First-principles data

At the HSE06+SOC level, Hg0.25Cd0.1875Mg0.5625S/Zn0.5625Mg0.4375S0.5625Se0.4375 on GaAs(001) shows an electron barrier from the first layer into the second of 0.796 eV, a hole barrier from the first layer into the second of -0.189 eV, a theoretical first layer's gap of 2.57 eV and a theoretical second layer's gap of 3.17 eV.
According to hybrid DFT (HSE06), orthorhombic CdP2 (Pna21) has a complexity factor of the holes in HSE06 of 2.2, a hole mass in HSE06, in the lightest direction of 0.48 mₑ, a hole mass in HSE06, in the heaviest direction of 1.34 mₑ, a least vertical distance from the holes' band to the next, near its edge, in HSE06 of 0.08 eV, an assured complexity factor of the holes in HSE06 of 2.2 and an assured density-of-states mass of the holes in HSE06 of 1.04 mₑ.
According to r²SCAN+rVV10, P-62m SrAs(10-10) on I-42d CuInS2(101) has a work of separation of 1.30 J/m², a shortest distance across of 2.70 Å and an interface dipole of -2.38 eV.
At the r²SCAN+rVV10 level, a rhodium (111)/SrMg2N2 (0001) junction shows a shortest distance across of 2.10 Å and an interface dipole of 2.12 eV.
At the DFT (r2SCAN) level, hexagonal close-packed Y shows a largest atomic moment of 0.41 μB, a magnetisation of 0.24 T, a size of the spin polarisation at Fermi level of 7 % and a lead of parallel spins over the best other order of 6 meV per magnetic atom.
At the r²SCAN+rVV10 level, a cesium chloride (110)/beryllium selenide (110) junction shows a work of separation of 0.188 J/m², a shortest distance across of 3.66 Å and an interface dipole of -0.248 eV.
According to DFT (r2SCAN), the alumina/HfV interface (remark: a learned potential made the glass) has a work function of the parted electrode of 3.56 eV and a unrelaxed work of separation of 3.71 J/m².
At the r²SCAN with hybrid band edges level, amorphous Mg2Nb2O7 on 4H-SiC (remark: a learned potential made the glass) shows a hole barrier of 2.58 eV.